First-principles data

CN [Pnnm], electrons | HSE06+SOC | Seebeck coefficient at 300 K (doping 1e+18 per cm³): -625 μV/K | Seebeck coefficient at 300 K (doping 1e+19 per cm³): -427 μV/K | Seebeck coefficient at 300 K (doping 1e+20 per cm³): -231 μV/K | Seebeck coefficient at 300 K (doping 1e+21 per cm³): -67 μV/K
Zn2Ni3O8 [C2/m], hole carriers | r²SCAN+U+SOC (remark: The undoped crystal's own electrons and holes change the coefficient by 10 μV/K or more up to 10¹⁹ per cm³ at 900 K, and the second set's often at heavier doping and lower temperature too. Those values hang on the gap, and on giving electrons and holes the same relaxation time. HSE06 gives these bands a gap of 2.32 eV) | highest power factor over relaxation time (300 K): 13 ×10¹⁰ W/(m K² s) | highest power factor over relaxation time (600 K): 21 ×10¹⁰ W/(m K² s) | highest power factor over relaxation time (900 K): 24 ×10¹⁰ W/(m K² s)
AgZnFeF6 [P-31c] | r²SCAN+U and HSE06 | electronic permittivity: 2.44 | ionic permittivity: 4.32 | refractive index: 1.56 | birefringence: 0.045 | reflectance below the gap: 0.048 | electronic polarisability: 9.58 Å³ per formula unit
PdSO4 [C2/c] | r²SCAN (remark: without LO-TO splitting) | top optical phonon: 1140 cm-1
NaSmTe2 [R-3m], T = 300 K | r²SCAN+rVV10 | frequency below which heat is carried (50%): 48 cm-1 | frequency below which heat is carried (90%): 106 cm-1
C15 Laves phase BaPd2, hole carriers | HSE06+SOC | Seebeck coefficient at 300 K (doping 1e+18 per cm³): -29 μV/K | Seebeck coefficient at 300 K (doping 1e+19 per cm³): -29 μV/K | Seebeck coefficient at 300 K (doping 1e+20 per cm³): -27 μV/K | Seebeck coefficient at 300 K (doping 1e+21 per cm³): 10 μV/K
Ga4SbAs3 [P-43m], negative charge carriers (e⁻) | HSE06+SOC | Seebeck coefficient at 300 K (doping 1e+18 per cm³): -155 μV/K | Seebeck coefficient at 300 K (doping 1e+19 per cm³): -50 μV/K | Seebeck coefficient at 300 K (doping 1e+20 per cm³): -49 μV/K
PbCl2-type ThS2 [Pnma] | r²SCAN | static permittivity: 27.4